optB88-vdW//r2SCAN+rVV10 gives the reaction Ru(tmm)(CO)3 → Ru(tmm)(CO)2* + CO* (Ru(tmm)(CO)3 = tricarbonyl(trimethylenemethane)ruthenium) at a full inhibitor layer of benzoic acid (bound by PhCOOH → C7H5O2* + ½ H2; 5.6 per nm²) on bare TiN(100) surface (1.78 nm² cell) (remark: not checked against measurements; a surface atom is drawn up, over an unknown barrier; from a constrained structure, not a true saddle) a ΔE‡ relative to the separated reactants of 6.47 eV, an activation energy from the adsorbed state of 6.99 eV and a ΔE_TS, inhibited minus uninhibited surface, each at its best site of 7.04 eV. optB88-vdW//r2SCAN+rVV10 gives the reaction Hf(MeCp)2Me(OMe) → Hf(MeCp)2(OMe)* + Me* (Hf(MeCp)2Me(OMe) = methoxo(methyl)bis(methylcyclopentadienyl)hafnium) on (0001) surface of ruthenium with all fcc hollow sites occupied by hydrogen atoms (1.01 nm² cell) (remark: r2SCAN+rVV10 missed its lab check on barriers; from a constrained structure, not a true saddle) a ΔE‡ relative to the separated reactants of -0.09 eV. ωB97M-V//r2SCAN+rVV10 gives the reaction O-H* + Y(MeCp)3 → O-Y(MeCp)2* + MeCpH (Y(MeCp)3 = tris(methylcyclopentadienyl)yttrium) at a full inhibitor layer of aniline (bound by aniline + OH* → C6H6N* + H2O; 4.2 per nm²) on a-HfO₂ (6.7 OH/nm²) (1.19 nm² cell) (remark: not checked against measurements; a surface atom is drawn up, over an unknown barrier; from a constrained structure, not a true saddle; one patch of a glass that a learned potential made) a ΔE‡ relative to the separated reactants of 2.65 eV, an activation energy from the adsorbed state of 3.67 eV and a ΔE_TS, inhibited minus uninhibited surface, each at its best site of 3.40 eV. rev-vdW-DF2//r2SCAN+rVV10 gives the reaction Ru(tmm)(CO)3 → Ru(tmm)(CO)2* + CO* (Ru(tmm)(CO)3 = tricarbonyl(trimethylenemethane)ruthenium) on clean copper (111) surface (0.88 nm² cell) (remark: r2SCAN+rVV10 missed its lab check on barriers; an approximate top, which may be no true saddle) a ΔE‡ relative to the separated reactants of -0.05 eV. HSE06-D3(BJ)//r2SCAN+rVV10 gives the reaction N-H* + Ru(EtCp)2 → N-Ru(EtCp)* + EtCpH (Ru(EtCp)2 = bis(ethylcyclopentadienyl)ruthenium) at a full inhibitor layer of 1,2-ethanedithiol (bound by ethanedithiol + NH2* → C2H5S2* + NH3; 3.4 per nm²) on amorphous Si₃N₄ surface with 4.3 NH₂ nm⁻² and 4.3 NH nm⁻² (1.16 nm² cell) (remark: not checked against measurements; an unconfirmed saddle; its edge-sharing tetrahedra may be unusually reactive; one patch of a glass that a learned potential made; the reference layer relaxed to a lower form; the slab has a lower form) a ΔE‡ relative to the separated reactants of 2.91 eV and a ΔE_TS, inhibited minus uninhibited surface, each at its best site of 1.24 eV. rev-vdW-DF2//r2SCAN+rVV10 predicts that the reaction Si(OH)(OtBu)3 → Si(OH)(OtBu)2* + OtBu* (Si(OH)(OtBu)3 = tris(tert-butoxy)(hydroxy)silane) at a full inhibitor layer of aniline (bound by aniline → C6H6N* + ½ H2; 2.7 per nm²) on bare W(110) (1.48 nm² cell) (remark: not checked against measurements; from a constrained structure, not a true saddle) has a ΔE‡ relative to the separated reactants of 5.18 eV, an activation energy from the adsorbed state of 6.13 eV and a ΔE_TS, inhibited minus uninhibited surface, each at its best site of 6.67 eV. rev-vdW-DF2//r2SCAN+rVV10 predicts that the reaction HfCp2Me2 → HfC6H8* + C5H5* + CH3* (in which further bonds part too; HfCp2Me2 = bis(cyclopentadienyl)dimethylhafnium) on bare Mo(110) (1.12 nm² cell) (remark: r2SCAN+rVV10 missed its lab check on barriers; a higher saddle may lie on the way; other bonds change too; the saddle covers only part of the step) has a ΔE‡ relative to the separated reactants of -1.72 eV and a largest barrier from any local minimum along the path of 0.31 eV. rev-vdW-DF2//r2SCAN+rVV10 gives the reaction O-[C3H9Si]* + Cu(dmap)2 → O-Cu(dmap)* + [C3H9Si]dmap (Cu(dmap)2 = bis(1-dimethylamino-2-propoxo)copper) at a full inhibitor layer of (dimethylamino)trimethylsilane (bound by SiMe3(NMe2) + H* → SiC3H9* + C2H7N; 2.8 per nm²), less one molecule per cell, on a-SiO₂ (4.1 OH/nm²) (1.45 nm² cell) (remark: not checked against measurements; an unconfirmed saddle; one patch of a glass that a learned potential made; the slab has a lower form) a ΔE‡ relative to the separated reactants of 1.26 eV and an activation energy from the adsorbed state of 2.23 eV.